compound	system	functional	remark	result
H-covered AlN(0001)-2×2 with N adatoms	reaction B(C2H5)3(g) + H* → B(C2H5)2* + C2H6(g) (exchange with a surface group; the molecule's C atom bonds to the surface group's H atom, and the rest of the molecule stays on the surface) at a surface N adatom, 1.00 nm² cell	transition-state theory on rev-vdW-DF2//r²SCAN+rVV10	not checked against measurements; a higher saddle may lie on the way	log10 of the rate constant of crossing the barrier in s⁻¹ (from an intermediate, 1100 °C) 9.7; log10 of the rate constant of crossing the barrier in s⁻¹ (from an intermediate, 1350 °C) 10.3; log10 of the rate constant of crossing the barrier in s⁻¹ (from an intermediate, 1600 °C) 10.8
amorphous SiO2 with 4.1 OH/nm²	reaction O-H* + O-GeI3* → (O)2GeI2* + HI (later ligand exchange; following O-H* + GeI4 → O-GeI3* + HI; the grafted Ge is bonded to one O of the surface), 1.45 nm² cell	transition-state theory on rev-vdW-DF2//r²SCAN+rVV10	r2SCAN+rVV10 missed its lab check on barriers; one patch of a glass that a learned potential made	log10 of the rate constant of crossing the barrier in s⁻¹ (100 °C) -6.9; log10 of the rate constant of crossing the barrier in s⁻¹ (200 °C) -2.9; log10 of the rate constant of crossing the barrier in s⁻¹ (300 °C) -0.3; log10 of the rate constant of crossing the barrier in s⁻¹ (400 °C) 1.5
hydroxylated α-Al2O3 (0001) with a bridging OH density of 15.3 nm⁻²	reaction O-H* + AlMeCl2 → O-AlCl2* + CH4 (first ligand exchange), 1.37 nm² cell	transition-state theory on rev-vdW-DF2//r²SCAN+rVV10	r2SCAN+rVV10 missed its lab check on barriers	log10 of the rate constant of crossing the barrier in s⁻¹ (from the adsorbed state, 100 °C) 4.3; log10 of the rate constant of crossing the barrier in s⁻¹ (from the adsorbed state, 200 °C) 6.3; log10 of the rate constant of crossing the barrier in s⁻¹ (from the adsorbed state, 300 °C) 7.6; log10 of the rate constant of crossing the barrier in s⁻¹ (from the adsorbed state, 400 °C) 8.5
Rh(111) whose terrace holds 4.0 Br atoms per nm²	etch step *RhBr2 + *Br → RhBr3(g) (the Rh is an adatom, and takes Br from the terrace), 0.99 nm² cell	transition-state theory on RPBE//r²SCAN+rVV10	not checked against measurements; a higher saddle may lie on the way; its electronic state is in doubt; r2SCAN+rVV10's magnetism here may be an artefact; the products lie above the transition state; the saddle may be that of another motion	log10 of the rate constant of crossing the barrier in s⁻¹ (25 °C) 8.0; log10 of the rate constant of crossing the barrier in s⁻¹ (250 °C) 9.7; log10 of the rate constant of crossing the barrier in s⁻¹ (600 °C) 10.6
β-phase Si3N4 (0001) surface functionalized with NH2 at 6.0 groups/nm² and NH at 6.0 groups/nm²	etch step (*N)2(*NH)Sn(NH2) + HF(g) → (*N)2(*NH)SnF + NH3(g) (HF replacing NH2; Sn in place of the reacting Si atom), 1.50 nm² cell	transition-state theory on rev-vdW-DF2//r²SCAN+rVV10	r2SCAN+rVV10 missed its lab check on barriers	log10 of the rate constant of crossing the barrier in s⁻¹ (from the adsorbed state, 25 °C) 7.3; log10 of the rate constant of crossing the barrier in s⁻¹ (from the adsorbed state, 250 °C) 9.6; log10 of the rate constant of crossing the barrier in s⁻¹ (from the adsorbed state, 600 °C) 10.8
otherwise clean GaP(110) surface	reaction C2H5* + H* → C2H6(g) (recombinative desorption) at two bonded surface atoms (Ga-C2H5 and P-H), 1.25 nm² cell	transition-state theory on RPBE//r²SCAN+rVV10	r2SCAN+rVV10 missed its lab check on barriers; a higher saddle may lie on the way	log10 of the rate constant of crossing the barrier in s⁻¹ (400 °C) 0.1; log10 of the rate constant of crossing the barrier in s⁻¹ (550 °C) 2.4; log10 of the rate constant of crossing the barrier in s⁻¹ (700 °C) 4.0
bare Pt(111)	reaction NMe2* + H* → HNMe2 (ligand's removal by adsorbed hydrogen; following HNMe2 → NMe2* + H*), 1.07 nm² cell	transition-state theory on rev-vdW-DF2//r²SCAN+rVV10	not checked against measurements; its electronic state is in doubt; the products lie above the transition state	log10 of the rate constant of crossing the barrier in s⁻¹ (100 °C) 6.9; log10 of the rate constant of crossing the barrier in s⁻¹ (200 °C) 8.3; log10 of the rate constant of crossing the barrier in s⁻¹ (300 °C) 9.3; log10 of the rate constant of crossing the barrier in s⁻¹ (400 °C) 10.0
TiN(111), with a full layer of NH in the places of the next N	reaction N-H* + Ti(OiPr)4 → N-Ti(OiPr)3* + iPrOH (first ligand exchange), 0.93 nm² cell	transition-state theory on rev-vdW-DF2//r²SCAN+rVV10	r2SCAN+rVV10 missed its lab check on barriers; a higher saddle may lie on the way; crowded by its periodic images; the products lie above the transition state	log10 of the rate constant of crossing the barrier in s⁻¹ (from the adsorbed state, 100 °C) 2.1; log10 of the rate constant of crossing the barrier in s⁻¹ (from the adsorbed state, 200 °C) 4.3; log10 of the rate constant of crossing the barrier in s⁻¹ (from the adsorbed state, 300 °C) 5.8; log10 of the rate constant of crossing the barrier in s⁻¹ (from the adsorbed state, 400 °C) 6.8
Si(001) 2×1 surface without co-adsorbates	reaction SiCl2* → SiCl* + Cl* (decomposition of an adsorbed fragment; the group's Cl moves to a surface Si atom that is bonded to its site) bridging neighbouring atoms of two dimers in one row (Si and Si), 2.36 nm² cell	transition-state theory on r²SCAN+rVV10	this method missed its lab check on barriers; a state with two lone dangling bonds may have a lower, spin-polarized form	log10 of the rate constant of crossing the barrier in s⁻¹ (400 °C) 8.2; log10 of the rate constant of crossing the barrier in s⁻¹ (600 °C) 9.2; log10 of the rate constant of crossing the barrier in s⁻¹ (800 °C) 9.8; log10 of the rate constant of crossing the barrier in s⁻¹ (1000 °C) 10.3
Ge(001) 2×1 surface without co-adsorbates	reaction SiH2CH3* → SiH(CH3)* + H* (decomposition of an adsorbed fragment; the group's H moves to a surface Ge atom that is bonded to its site, and its Si atom bonds to a surface Ge atom that is bonded to its site) at neighbouring atoms of two dimers in one row (Ge-SiH2CH3 and Ge-H), 2.56 nm² cell	transition-state theory on HSE06-D3(BJ)//r²SCAN+rVV10	r2SCAN+rVV10 missed its lab check on barriers; a state with two lone dangling bonds may have a lower, spin-polarized form; the reference surface relaxed to a lower form	log10 of the rate constant of crossing the barrier in s⁻¹ (300 °C) 7.5; log10 of the rate constant of crossing the barrier in s⁻¹ (400 °C) 8.3; log10 of the rate constant of crossing the barrier in s⁻¹ (500 °C) 8.8
bare Ag(111)	reaction NH3 → NH2* + H* (dissociative adsorption), 1.15 nm² cell	transition-state theory on rev-vdW-DF2//r²SCAN+rVV10	r2SCAN+rVV10 missed its lab check on barriers	log10 of the rate constant of crossing the barrier in s⁻¹ (from the adsorbed state, 300 °C) -5.0; log10 of the rate constant of crossing the barrier in s⁻¹ (from the adsorbed state, 400 °C) -2.4
otherwise H-covered 3C-SiC(001)-2×1	reaction SiH2Cl* + H* → SiH2* + HCl(g) (elimination from an adsorbed fragment; the group's Cl leaves with the other site's H, and its Si atom bonds to that site) at the two atoms of one dimer (Si-SiH2Cl and Si-H), 1.52 nm² cell	transition-state theory on rev-vdW-DF2//r²SCAN+rVV10	not checked against measurements; a higher saddle may lie on the way; other bonds change too	log10 of the rate constant of crossing the barrier in s⁻¹ (1100 °C) 5.0; log10 of the rate constant of crossing the barrier in s⁻¹ (1350 °C) 6.4; log10 of the rate constant of crossing the barrier in s⁻¹ (1600 °C) 7.5
hydroxylated hexagonal La2O3(0001), with 10.0 OH per nm²	reaction O-Ta(NtBu)(NEt2)2* + H2O → O-Ta(NtBu)(NEt2)(OH)* + HNEt2 (co-reactant's ligand exchange; following O-H* + Ta(NtBu)(NEt2)3 → O-Ta(NtBu)(NEt2)2* + HNEt2; the grafted Ta is bonded to one O and one OH of the surface), 1.20 nm² cell	transition-state theory on ωB97M-V//r²SCAN+rVV10	r2SCAN+rVV10 missed its lab check on barriers; the barrier may be largely the molecule's release from another site; the products lie above the transition state	log10 of the rate constant of crossing the barrier in s⁻¹ (from the adsorbed state, 100 °C) 10.4; log10 of the rate constant of crossing the barrier in s⁻¹ (from the adsorbed state, 200 °C) 10.9; log10 of the rate constant of crossing the barrier in s⁻¹ (from the adsorbed state, 300 °C) 11.3; log10 of the rate constant of crossing the barrier in s⁻¹ (from the adsorbed state, 400 °C) 11.6
bare InP(110)	reaction H2O → OH* + H* (dissociative adsorption), 1.47 nm² cell	transition-state theory on RPBE//r²SCAN+rVV10	r2SCAN+rVV10 missed its lab check on barriers	log10 of the rate constant of crossing the barrier in s⁻¹ (from the adsorbed state, 300 °C) 1.2; log10 of the rate constant of crossing the barrier in s⁻¹ (from the adsorbed state, 400 °C) 2.9
otherwise bare Si0.5Ge0.5(001)-2×1 surface, biaxially strained by −2.0% to match the in-plane lattice of Si	reaction SiHCl2* → SiHCl* + Cl* (decomposition of an adsorbed fragment; the group's Cl moves to a surface Si atom that is three or more bonds from its site, and its Si atom bonds to a surface Si atom that is two bonds from its site) at the two atoms of one dimer (Si-SiHCl2 and Si-H), 2.36 nm² cell	transition-state theory on RPBE//r²SCAN+rVV10	r2SCAN+rVV10 missed its lab check on barriers; a state with two lone dangling bonds may have a lower, spin-polarized form; one random arrangement of the alloy	log10 of the rate constant of crossing the barrier in s⁻¹ (400 °C) 6.7; log10 of the rate constant of crossing the barrier in s⁻¹ (600 °C) 8.0; log10 of the rate constant of crossing the barrier in s⁻¹ (800 °C) 8.8; log10 of the rate constant of crossing the barrier in s⁻¹ (1000 °C) 9.4
GaP(110) surface without adsorbates	reaction Te (adatom) + P (top layer) → Te (top layer) + P (adatom) (an adatom's exchange into the top layer), 1.25 nm² cell	transition-state theory on RPBE//r²SCAN+rVV10	not checked against measurements; this method's largest rise lies between other states	log10 of the rate constant of crossing the barrier in s⁻¹ (400 °C) 6.2; log10 of the rate constant of crossing the barrier in s⁻¹ (550 °C) 7.5; log10 of the rate constant of crossing the barrier in s⁻¹ (700 °C) 8.3